Simulation summary

[r²SCAN] ordered Cd0.5Zn0.5S in P3m1, V(Zn)× center, 36-atom cell, μi = μi(pure element) (remark: doubtful: it includes the strain energy of another functional's geometry): formation energy = 4.50 eV
[r²SCAN] cesium niobium tungsten oxide CsNbWO6 in Imma, V(O)× center (next to 2 Nb), 36-atom cell, μi = μi(pure element) (remark: doubtful: it includes the strain energy of another functional's geometry): formation energy = 5.72 eV